- amorphous SiO2 film surface with an areal OH density of 4.1/nm², reaction Ru(acac)2(CO)2 → Ru(acac)2(CO)* + CO (Ru(acac)2(CO)2 = bis(acetylacetonato)dicarbonylruthenium) at a full inhibitor layer of bis(dimethylamino)dimethylsilane (bound by SiMe2(NMe2)2 + H* → SiC4H12N* + C2H7N; 2.1 per nm²), 1.45 nm² surface unit cell, gas-phase pressure of 10 Pa: transition-state theory on optB88-vdW//r²SCAN+rVV10 (remark: not checked against measurements; one patch of a glass that a learned potential made; the slab has a lower form; with estimated vibrations) log10 of the net rate per site in s⁻¹ at 150 °C, ignoring competing reactions -18.9, log10 of the net rate per site in s⁻¹ at 250 °C, ignoring competing reactions -16.0, log10 of the net rate per site in s⁻¹ at 350 °C, ignoring competing reactions -14.1